First-principles data

Task: estimate the HSE06-D3(BJ)//r²SCAN+rVV10 result for the reaction O-H* + MoCp2H2 → O-MoH(C5H5)2* + H2 (MoCp2H2 = bis(cyclopentadienyl)dihydridomolybdenum) at a full inhibitor layer of (dimethylamino)trimethylsilane (bound by SiMe3(NMe2) + H* → SiC3H9* + C2H7N; 2.8 per nm²), less one molecule per cell, on amorphous SiO2 with 4.1×10¹⁴ OH/cm² (supercell area of 1.45 nm²) (remark: not checked against measurements; a spectator ligand has slipped on or left its metal; one patch of a glass that a learned potential made; the slab has a lower form).
Answer: transition-state energy (relative to the separated reactants) 1.88 eV, activation barrier (from the adsorbed state) 2.69 eV and shift of the transition-state energy by the inhibitor (inhibited less uninhibited surface, each at its best site) 1.63 eV

Q: What does r²SCAN+rVV10 give for the reaction [CH3O3S]* + MoCl5 → Cl* + [CH3O3S]MoCl4 at a full inhibitor layer of methanesulfonic acid (bound by MeSO3H + OH* → CH3SO3* + H2O; 3.6 per nm²), less one molecule per cell, on amorphous Al2O3 with 7.2×10¹⁴ OH/cm² (supercell area of 1.11 nm²) (remark: not checked against measurements; from a constrained structure, not a true saddle; one patch of a glass that a learned potential made; the slab has a lower form)?
A: The transition-state energy (relative to the separated reactants) is -0.14 eV and the activation barrier (from the adsorbed state) is 0.99 eV.